Relaxed structures from a DFT study of interstitial H near the interface of Al2O3 on Ge(001)

They can include metastable forms and reference structures, such as a clean host or a free molecule. Learned potentials proposed many of the starting structures, and made any amorphous part.

A periodic cell (Al52Ge96H5O90, charge +1), relaxed in HSE06:
243
Lattice="11.3521 0 0 0 11.3521 0 0.9681 0.4424 29.8057" pbc="T T T"
O 8.531 8.739 0.079
Ge 5.008 10.561 0.441
Ge 2.053 1.959 0.525
Ge 4.384 4.235 0.484
Ge 7.46 1.426 0.674
Ge 10.597 4.882 0.745
Ge 1.074 6.551 0.813
Ge 7.466 7.45 0.82
Ge 9.875 9.71 0.863
Ge 3.345 0.318 1.896
Ge 5.968 2.94 1.915
Ge 0.307 3.043 1.933
Ge 3.076 5.748 1.959
Ge 5.842 8.8 1.987
Ge 8.846 5.86 2.103
Ge 0.238 8.482 2.073
Ge 8.775 0.076 2.174
Ge 1.755 10.127 3.221
Ge 4.472 7.259 3.336
Ge 10.286 1.559 3.386
Ge 7.337 4.412 3.367
Ge 4.633 1.6 3.5
Ge 1.764 4.317 3.473
Ge 7.344 10.013 3.539
Ge 10.188 7.238 3.622
Ge 0.364 0.139 4.777
Ge 8.802 2.981 4.779
Ge 5.937 5.858 4.781
Ge 3.086 8.69 4.763
Ge 5.986 0.138 4.908
Ge 3.165 2.951 4.909
Ge 0.317 5.756 4.872
Ge 8.775 8.658 4.974
Ge 1.704 7.25 6.239
Ge 4.524 10.058 6.242
Ge 1.735 1.524 6.288
Ge 7.421 1.571 6.273
Ge 4.565 4.431 6.258
Ge 10.218 4.365 6.254
Ge 7.348 7.206 6.303
Ge 10.259 10.113 6.254
Ge 8.845 0.162 7.69
Ge 0.284 2.959 7.671
Ge 5.981 2.996 7.67
Ge 3.135 5.838 7.665
Ge 8.809 5.787 7.676
Ge 0.281 8.651 7.669
Ge 5.94 8.659 7.68
Ge 3.146 11.458 7.695
Ge 4.567 1.551 9.098
Ge 10.243 1.568 9.123
Ge 1.71 4.399 9.084
Ge 7.412 4.378 9.1
Ge 4.541 7.243 9.095
Ge 10.214 7.222 9.106
Ge 1.709 10.053 9.084
Ge 7.393 10.076 9.087
Ge 6.016 0.165 10.533
Ge 3.097 2.938 10.505
Ge 8.807 2.965 10.535
Ge 5.99 5.825 10.463
Ge 11.656 5.815 10.533
Ge 3.104 8.636 10.498
Ge 8.79 8.645 10.523
Ge 11.682 11.495 10.491
Ge 4.565 4.393 11.819
Ge 10.26 4.346 11.943
Ge 4.52 10.079 11.86
Ge 10.236 10.115 11.871
Ge 1.691 1.524 11.998
Ge 7.437 1.563 12.014
Ge 7.356 7.213 11.95
Ge 1.71 7.26 11.975
Ge 5.939 3.046 13.309
Ge 3.176 5.758 13.268
Ge 8.829 5.772 13.319
Ge 5.866 8.658 13.295
Ge 11.65 8.785 13.336
Ge 11.552 2.861 13.449
Ge 3.157 11.438 13.376
Ge 8.964 11.518 13.402
Ge 7.338 10.119 14.579
Ge 4.652 1.495 14.722
Ge 1.8 4.285 14.657
Ge 10.248 7.288 14.651
Ge 7.461 4.319 14.781
Ge 4.482 7.198 14.755
Ge 1.689 10.145 14.908
Ge 10.125 1.625 15.137
Ge 11.795 5.881 15.856
Ge 8.537 8.522 15.918
Ge 6.451 0.511 15.985
Ge 6.273 6.056 15.991
Ge 3.086 2.741 16.124
Ge 2.807 8.354 16.17
Ge 7.936 2.481 16.384
Ge 0.572 0.41 16.512
O 7.49 7.253 16.66
O 1.521 7.065 16.838
H 11.04 5.238 17.032
O 1.763 1.821 17.126
O 6.375 3.142 17.377
O 9.043 9.527 17.392
H 9.956 9.906 17.435
H 5.953 11.49 17.369
O 3.622 9.128 17.472
O 3.556 3.506 17.657
O 5.797 5.845 17.719
O 11.444 10.769 17.903
O 8.701 2.322 18.061
O 6.519 9.128 18.231
Al 5.248 4.209 18.404
Al 1.844 3.129 18.591
Al 0.999 6.739 18.6
Al 6.576 7.309 18.584
Al 4.807 9.186 18.704
O 1.684 5.072 18.812
Al 7.049 2.413 18.983
O 11.411 3.04 18.984
Al 8.261 9.326 19.087
O 5.782 1.274 19.208
O 1.252 8.312 19.199
O 10.75 6.188 19.325
O 8.129 7.532 19.397
Al 11.684 9.755 19.399
Al 9.854 2.222 19.549
O 5.054 7.681 19.581
O 6.595 3.949 19.73
O 4.36 4.773 19.82
O 10.029 9.13 19.794
O 4.464 10.401 19.932
Al 11.205 4.562 20.032
O 7.685 10.66 20.077
O 2.49 3.003 20.237
Al 6.008 11.325 20.25
Al 2.707 4.914 20.341
Al 9.79 7.397 20.338
O 8.103 1.888 20.356
O 10.258 0.684 20.543
O 1.352 10.718 20.639
O 9.764 3.733 20.676
Al 5.618 4.422 21.142
O 2.947 6.569 21.081
Al 3.094 10.477 21.087
O 1.058 4.959 21.278
Al 4.516 7.493 21.277
Al 8.53 0.321 21.378
Al 8.406 3.121 21.618
Al 11.613 0.447 21.652
O 5.649 6.126 21.687
O 11.154 7.366 21.706
O 8.769 6.968 21.819
Al 2.721 2.387 21.886
Al 1.386 6.603 21.924
O 3.445 0.646 22.013
O 3.501 8.99 21.999
O 6.265 11.546 22.009
O 4.556 3.303 22.066
O 6.248 8.508 22.105
O 0.965 1.892 22.321
O 7.255 4.219 22.329
Al 7.066 6.97 22.291
O 8.828 1.676 22.579
O 8.497 10.334 22.679
Al 4.898 0.593 23.075
Al 10.033 7.094 23.059
Al 6.759 9.854 23.127
O 11.284 10.874 23.141
O 2.572 3.243 23.501
O 1.689 6.706 23.582
Al 4.293 3.453 23.819
Al 3.843 9.058 23.763
O 5.104 10.363 23.854
O 7.387 6.434 23.953
Al 9.768 10.243 23.972
Al 0.893 2.691 24.058
Al 7.103 4.581 24.096
O 10.376 5.778 24.228
O 10.002 8.45 24.17
O 4.818 1.821 24.318
Al 8.867 1.835 24.3
O 10.297 2.893 24.423
O 4.425 7.579 24.367
O 7.367 2.761 24.547
O 5.297 4.768 24.523
O 2.586 10.015 24.639
Al 1.046 10.909 24.563
Al 12.119 5.921 24.729
O 7.126 9.106 24.837
O 1.314 1.229 25.049
O 9.028 11.557 24.981
O 0.871 4.237 25.181
Al 9.928 4.393 25.39
Al 4.888 6.336 25.439
Al 7.631 7.455 25.378
O 11.204 10.064 25.571
O 8.15 4.703 25.661
Al 10.709 8.251 25.936
Al 5.171 1.457 26.062
O 12.012 6.982 26.138
O 6.577 11.718 26.168
Al 7.302 3.226 26.307
Al 6.414 9.965 26.276
O 9.037 7.631 26.404
Al 3.237 10.145 26.37
O 3.712 0.578 26.465
O 6.326 6.877 26.471
O 2.751 3.097 26.676
O 3.753 5.874 26.718
Al 8.394 11.66 26.714
Al 2.112 1.44 26.76
O 5.671 2.958 26.816
O 8.527 2.132 26.852
O 4.869 9.599 26.948
Al 0.898 3.836 26.958
O 10.442 4.052 27.043
O 2.75 8.506 26.966
O 1.68 10.97 27.218
Al 2.133 6.837 27.272
O 7.91 9.953 27.317
Al 11.253 10.568 27.432
O 11.921 2.163 27.477
Al 3.431 4.359 27.628
O 10.698 8.905 27.643
O 9.971 11.734 27.573
Al 10.128 2.267 27.751
O 1.754 5.093 27.867
Al 8.972 8.657 27.938
Al 6.382 6.824 28.281
Al 3.87 8.613 28.434
O 6.225 5.196 28.888
O 7.991 7.461 28.902
H 5.538 10.502 28.898
O 2.577 1.362 29.004
O 2.54 7.323 28.976
Al 2.122 11.039 28.987
O 5.239 7.794 29.066
H 10.979 5.035 29.182
O 11.761 10.779 29.294
O 9.564 2.594 29.401
O 3.941 3.774 29.377
O 3.286 9.925 29.445
O 7.291 0.745 29.694

A periodic cell (Al52Ge96H5O90, charge +1), relaxed in HSE06:
243
Lattice="11.3521 0 0 0 11.3521 0 0.9681 0.4424 29.8057" pbc="T T T"
O 8.508 8.754 0.088
Ge 4.989 10.584 0.431
Ge 2.034 1.959 0.525
Ge 4.37 4.24 0.492
Ge 7.442 1.44 0.675
Ge 10.574 4.906 0.737
Ge 1.057 6.565 0.818
Ge 7.446 7.462 0.834
Ge 9.854 9.72 0.876
Ge 3.329 0.335 1.9
Ge 5.951 2.954 1.919
Ge 0.278 3.059 1.914
Ge 3.056 5.761 1.959
Ge 5.814 8.82 1.977
Ge 8.828 5.878 2.108
Ge 0.217 8.496 2.079
Ge 8.751 0.093 2.175
Ge 1.727 10.154 3.219
Ge 4.44 7.287 3.328
Ge 10.254 1.59 3.376
Ge 7.309 4.438 3.366
Ge 4.608 1.626 3.502
Ge 1.732 4.336 3.463
Ge 7.311 10.036 3.534
Ge 10.162 7.26 3.626
Ge 0.333 0.177 4.765
Ge 8.773 3.011 4.773
Ge 5.907 5.892 4.77
Ge 3.056 8.72 4.756
Ge 5.958 0.165 4.905
Ge 3.135 2.982 4.902
Ge 0.291 5.78 4.869
Ge 8.745 8.688 4.969
Ge 10.182 4.4 6.246
Ge 4.529 4.473 6.245
Ge 1.669 7.289 6.231
Ge 4.487 10.094 6.234
Ge 10.223 10.159 6.239
Ge 1.699 1.563 6.277
Ge 7.388 1.608 6.265
Ge 7.309 7.243 6.293
Ge 3.11 0.151 7.68
Ge 8.807 0.202 7.683
Ge 0.249 2.999 7.661
Ge 5.947 3.042 7.653
Ge 8.772 5.83 7.66
Ge 3.102 5.883 7.654
Ge 5.901 8.698 7.671
Ge 11.599 8.706 7.65
Ge 4.525 1.605 9.074
Ge 10.205 1.613 9.111
Ge 7.371 4.428 9.085
Ge 1.667 4.452 9.066
Ge 4.497 7.292 9.091
Ge 10.164 7.29 9.072
Ge 1.675 10.105 9.072
Ge 7.344 10.123 9.076
Ge 5.959 0.217 10.511
Ge 11.643 0.191 10.479
Ge 3.063 2.997 10.483
Ge 8.768 3.019 10.513
Ge 5.954 5.88 10.451
Ge 11.611 5.899 10.486
Ge 3.065 8.696 10.494
Ge 8.739 8.694 10.511
Ge 4.521 4.456 11.804
Ge 10.208 4.455 11.88
Ge 4.476 10.137 11.866
Ge 10.192 10.161 11.852
Ge 1.658 1.587 11.969
Ge 7.384 1.612 11.973
Ge 1.645 7.333 11.955
Ge 7.304 7.269 11.95
Ge 3.128 5.851 13.23
Ge 11.536 3.009 13.346
Ge 5.897 3.094 13.275
Ge 8.78 5.83 13.311
Ge 5.841 8.737 13.309
Ge 11.564 8.82 13.347
Ge 8.903 0.219 13.352
Ge 3.089 11.486 13.378
Ge 1.763 4.401 14.631
Ge 7.346 10.154 14.606
Ge 4.615 1.546 14.685
Ge 4.398 7.289 14.741
Ge 10.135 7.354 14.69
Ge 7.408 4.362 14.759
Ge 10.061 1.804 14.936
Ge 1.575 10.216 14.915
Ge 6.416 0.559 15.947
Ge 11.722 5.956 15.854
Ge 6.176 6.089 15.932
Ge 3.071 2.842 16.057
Ge 8.502 8.607 16.057
Ge 2.704 8.426 16.197
Ge 11.814 0.702 16.29
Ge 7.918 2.512 16.345
O 7.341 7.3 16.652
O 1.419 7.128 16.906
O 1.708 1.942 17.001
H 11.014 5.242 17.025
H 5.926 11.565 17.344
O 6.36 3.108 17.368
O 3.495 9.169 17.528
O 9.08 9.431 17.488
O 3.552 3.486 17.644
O 5.694 5.815 17.66
H 10.507 10.766 17.715
O 11.146 11.494 17.838
O 8.704 2.315 18.017
O 6.405 9.15 18.247
Al 5.256 4.169 18.374
Al 6.426 7.31 18.48
Al 1.859 3.111 18.576
Al 0.985 6.64 18.633
Al 4.701 9.188 18.738
O 1.694 5.014 18.837
Al 7.067 2.357 18.954
O 11.442 2.986 18.999
Al 8.21 9.288 19.027
O 5.807 1.207 19.196
O 7.953 7.451 19.347
O 10.699 6.084 19.354
Al 9.896 2.107 19.497
O 1.399 8.008 19.542
O 4.966 7.654 19.564
O 6.635 3.894 19.712
O 4.392 4.7 19.806
O 10 8.856 19.992
O 4.426 10.381 19.994
Al 11.227 4.469 20.074
Al 9.495 7.16 20.121
O 7.697 10.58 20.095
Al 6.018 11.262 20.247
O 8.134 1.805 20.313
O 2.485 2.977 20.254
Al 2.754 4.861 20.361
Al 11.69 8.899 20.545
O 10.268 0.617 20.596
O 9.788 3.643 20.675
O 1.305 10.417 20.969
Al 5.658 4.365 21.119
O 3.126 6.405 21.235
Al 3.105 10.39 21.194
O 1.053 5.006 21.296
Al 4.62 7.435 21.307
Al 8.547 11.61 21.376
Al 8.415 3.043 21.581
O 5.787 6.076 21.614
Al 11.6 0.385 21.71
O 8.932 6.835 21.785
Al 2.739 2.339 21.898
O 11.5 7.656 21.904
O 3.45 0.6 22.044
Al 1.582 6.55 22.033
O 6.271 11.491 22.006
O 4.576 3.267 22.062
O 6.33 8.437 22.091
O 3.552 8.89 22.051
O 0.988 1.834 22.33
O 7.291 4.153 22.317
Al 7.179 6.905 22.264
O 8.794 1.618 22.577
O 8.505 10.288 22.7
Al 10.17 7.136 23.039
Al 4.921 0.555 23.086
Al 6.776 9.802 23.13
O 11.239 10.865 23.216
O 2.585 3.208 23.506
O 1.88 6.555 23.692
Al 4.314 3.425 23.813
Al 3.868 9.007 23.814
O 7.458 6.4 23.928
O 5.124 10.318 23.858
Al 9.738 10.223 24.026
Al 0.906 2.645 24.068
Al 7.14 4.54 24.077
O 10.464 5.777 24.174
O 9.994 8.431 24.192
O 4.83 1.79 24.322
Al 8.863 1.804 24.29
O 10.304 2.854 24.395
O 4.504 7.55 24.391
O 5.331 4.74 24.508
O 7.372 2.729 24.558
Al 1.04 10.876 24.607
O 2.589 9.981 24.652
Al 0.818 5.874 24.772
O 7.149 9.073 24.846
O 9.012 11.543 25.012
O 1.319 1.199 25.076
O 0.849 4.183 25.203
Al 9.98 4.36 25.363
Al 7.66 7.416 25.371
Al 4.915 6.286 25.453
O 8.198 4.674 25.629
O 11.199 10.03 25.613
Al 10.715 8.223 25.973
Al 5.179 1.442 26.072
O 12.018 6.958 26.156
O 6.574 11.695 26.185
Al 7.318 3.217 26.308
Al 6.425 9.938 26.278
O 9.048 7.607 26.423
Al 3.242 10.13 26.387
O 3.717 0.561 26.477
O 6.362 6.822 26.468
O 2.747 3.075 26.694
O 3.767 5.846 26.725
Al 8.384 11.651 26.746
Al 2.118 1.417 26.794
O 5.679 2.953 26.807
O 8.517 2.118 26.889
O 4.877 9.575 26.943
Al 0.899 3.804 26.985
O 10.444 4.024 27.039
O 2.76 8.483 26.967
O 1.683 10.944 27.233
Al 2.145 6.818 27.285
O 7.913 9.932 27.328
O 11.921 2.136 27.508
Al 11.25 10.547 27.465
Al 3.437 4.338 27.638
O 9.967 11.716 27.596
O 10.704 8.877 27.68
Al 10.124 2.253 27.77
O 1.757 5.076 27.87
Al 8.973 8.641 27.959
Al 6.397 6.799 28.281
Al 3.881 8.592 28.436
O 6.221 5.177 28.892
O 7.996 7.443 28.916
H 5.514 10.536 28.886
O 2.588 1.342 29.003
O 2.55 7.307 28.981
Al 2.126 11.019 29.004
O 5.255 7.778 29.055
H 10.956 5.079 29.169
O 11.763 10.773 29.311
O 9.566 2.6 29.417
O 3.934 3.766 29.382
O 3.294 9.903 29.445
O 7.275 0.766 29.682

A periodic cell (Al52Ge96H5O90, net moment 1 μB), relaxed in HSE06:
243
Lattice="11.3521 0 0 0 11.3521 0 0.9681 0.4424 29.8057" pbc="T T T"
O 8.522 8.753 0.083
Ge 5.009 10.585 0.448
Ge 2.046 1.952 0.52
Ge 4.379 4.228 0.489
Ge 7.472 1.428 0.696
Ge 10.585 4.9 0.741
Ge 1.063 6.56 0.816
Ge 7.461 7.469 0.85
Ge 9.87 9.721 0.873
Ge 3.346 0.343 1.902
Ge 5.975 2.957 1.914
Ge 0.298 3.055 1.91
Ge 3.076 5.767 1.942
Ge 5.837 8.83 1.994
Ge 8.849 5.885 2.112
Ge 0.24 8.501 2.07
Ge 8.777 0.085 2.191
Ge 1.747 10.161 3.211
Ge 4.462 7.287 3.323
Ge 10.286 1.587 3.374
Ge 1.757 4.342 3.449
Ge 7.332 4.443 3.362
Ge 4.634 1.634 3.498
Ge 7.338 10.038 3.548
Ge 10.19 7.27 3.623
Ge 3.085 8.733 4.74
Ge 0.366 0.182 4.768
Ge 8.81 3.017 4.758
Ge 5.937 5.902 4.766
Ge 5.989 0.18 4.902
Ge 3.167 3 4.891
Ge 0.324 5.791 4.857
Ge 8.782 8.697 4.971
Ge 10.22 4.405 6.231
Ge 4.56 4.489 6.239
Ge 1.703 7.306 6.211
Ge 4.517 10.107 6.22
Ge 10.257 10.166 6.245
Ge 1.738 1.579 6.264
Ge 7.429 1.623 6.25
Ge 7.348 7.254 6.286
Ge 0.298 3.02 7.649
Ge 5.995 3.061 7.631
Ge 8.815 5.837 7.642
Ge 3.143 5.92 7.638
Ge 0.292 8.71 7.646
Ge 3.155 0.177 7.666
Ge 8.84 0.221 7.678
Ge 5.939 8.718 7.651
Ge 1.724 4.486 9.044
Ge 1.717 10.132 9.046
Ge 4.59 1.626 9.053
Ge 10.246 1.639 9.09
Ge 7.397 4.462 9.066
Ge 4.544 7.326 9.08
Ge 10.223 7.271 9.061
Ge 7.369 10.142 9.065
Ge 11.69 0.218 10.449
Ge 3.163 3.062 10.437
Ge 5.993 0.238 10.522
Ge 8.803 3.059 10.475
Ge 5.989 5.911 10.453
Ge 11.675 5.895 10.504
Ge 8.781 8.689 10.453
Ge 3.128 8.751 10.472
Ge 4.586 4.5 11.843
Ge 10.222 10.147 11.771
Ge 1.751 1.656 11.859
Ge 7.447 1.652 11.944
Ge 10.257 4.426 11.884
Ge 7.35 7.305 11.936
Ge 1.75 7.36 11.919
Ge 4.498 10.184 11.905
Ge 9.01 0.27 13.269
Ge 11.562 2.894 13.302
Ge 5.978 3.108 13.298
Ge 3.188 5.906 13.275
Ge 8.873 5.886 13.292
Ge 5.903 8.781 13.324
Ge 11.661 8.861 13.256
Ge 3.087 0.246 13.363
Ge 1.676 4.442 14.513
Ge 7.424 10.273 14.546
Ge 10.224 7.456 14.63
Ge 4.556 1.691 14.709
Ge 1.203 10.669 14.746
Ge 7.522 4.409 14.759
Ge 4.518 7.337 14.798
Ge 10.577 1.269 14.969
Ge 11.6 5.895 15.834
Ge 6.357 0.592 15.905
Ge 3.131 3.219 16.002
Ge 6.392 6.233 15.972
Ge 8.637 8.764 15.989
Ge 2.402 8.309 16.077
Ge 7.768 2.576 16.507
O 7.627 7.396 16.57
O 4.078 4.479 16.758
H 10.799 5.102 16.884
O 1.225 7.004 17.008
O 2.181 2.418 17.268
Ge 2.029 10.948 17.316
H 5.904 11.488 17.279
O 9.218 9.559 17.462
O 6.391 3.238 17.597
O 3.097 9.207 17.552
H 10.936 10 17.69
O 6.04 5.991 17.751
O 6.115 9.116 17.969
O 8.664 2.295 18.064
Al 5.186 4.466 18.08
O 11.812 10.101 18.139
Al 6.523 7.504 18.589
Al 4.52 9.109 18.639
Al 1.629 3.122 18.722
Al 0.938 6.483 18.71
O 1.816 4.943 18.784
Al 6.977 2.316 19.068
O 11.288 2.966 19.132
Al 8.598 9.328 19.097
O 5.753 1.128 19.178
O 10.643 5.995 19.374
O 8.092 7.628 19.39
Al 9.758 2.092 19.625
O 4.933 7.678 19.591
O 4.497 4.562 19.679
O 1.363 7.823 19.721
Al 11.836 9.311 19.772
O 4.345 10.33 19.907
O 10.134 8.947 19.975
O 7.683 10.461 20.06
Al 5.997 11.124 20.15
O 6.89 3.678 20.188
Al 11.017 4.431 20.23
O 8.106 1.619 20.282
O 2.497 2.921 20.258
Al 2.821 4.775 20.33
Al 9.701 7.225 20.398
O 10.241 0.555 20.607
O 9.624 3.581 20.801
O 1.364 10.526 20.795
Al 5.613 4.343 21.166
O 1.045 4.89 21.219
O 3.073 6.328 21.198
Al 3.119 10.409 21.181
Al 4.525 7.423 21.312
Al 8.445 11.564 21.406
Al 8.077 3.071 21.498
O 5.658 6.046 21.617
Al 11.586 0.344 21.698
O 11.065 7.2 21.742
Al 1.39 6.555 21.819
Al 2.689 2.325 21.922
O 8.697 6.831 21.855
O 6.215 11.387 21.935
O 3.489 8.892 22.038
O 3.437 0.596 22.052
O 4.452 3.329 22.068
O 6.198 8.378 22.168
O 0.94 1.807 22.33
Al 7.017 6.826 22.363
O 7.188 4.199 22.527
O 8.549 1.633 22.557
O 8.454 10.247 22.718
Al 4.916 0.525 23.064
Al 9.972 7 23.104
Al 6.723 9.748 23.146
O 11.238 10.803 23.187
O 2.532 3.154 23.543
O 1.615 6.658 23.513
Al 4.251 3.422 23.84
Al 3.82 8.988 23.799
O 5.085 10.303 23.865
O 7.341 6.386 24.045
Al 9.722 10.18 24.02
Al 0.844 2.621 24.078
Al 8.791 1.793 24.248
Al 7.068 4.516 24.237
O 9.957 8.379 24.195
O 4.843 1.786 24.282
O 10.328 5.709 24.276
O 10.248 2.814 24.416
O 4.398 7.519 24.409
O 5.246 4.717 24.594
O 2.562 9.964 24.648
Al 1.015 10.845 24.595
O 7.339 2.695 24.696
Al 12.094 5.87 24.699
O 7.106 9.067 24.877
O 9.002 11.539 24.994
O 1.273 1.167 25.069
O 0.827 4.182 25.176
Al 9.902 4.314 25.411
Al 7.617 7.429 25.434
Al 4.881 6.295 25.488
O 11.175 9.996 25.596
O 8.131 4.65 25.766
Al 5.172 1.433 26.046
Al 10.697 8.187 25.963
O 12.014 6.93 26.12
O 6.564 11.686 26.186
Al 6.409 9.94 26.312
O 3.705 0.547 26.429
Al 7.289 3.174 26.437
Al 3.232 10.111 26.376
O 6.31 6.857 26.518
O 9.026 7.6 26.452
O 2.74 3.063 26.654
Al 8.388 11.643 26.744
Al 2.11 1.402 26.761
O 3.746 5.84 26.757
O 5.624 2.92 26.864
O 8.475 2.083 27.039
Al 0.89 3.79 26.96
O 2.751 8.463 26.956
O 4.86 9.573 26.973
O 10.433 3.978 27.057
O 1.685 10.927 27.222
Al 2.126 6.792 27.273
O 7.911 9.932 27.343
O 11.935 2.12 27.502
Al 11.26 10.515 27.451
Al 3.429 4.307 27.629
O 9.99 11.691 27.565
O 10.712 8.848 27.674
Al 10.14 2.216 27.8
O 1.743 5.046 27.866
Al 8.978 8.643 27.978
Al 6.38 6.807 28.321
Al 3.857 8.577 28.439
O 6.244 5.17 28.898
O 7.981 7.458 28.937
H 5.519 10.53 28.909
O 2.606 1.335 28.996
O 2.516 7.303 28.969
Al 2.127 11.019 28.996
O 5.219 7.763 29.094
H 10.966 5.079 29.173
O 11.764 10.769 29.296
O 3.939 3.76 29.375
O 3.279 9.892 29.446
O 9.649 2.554 29.47
O 7.3 0.757 29.7
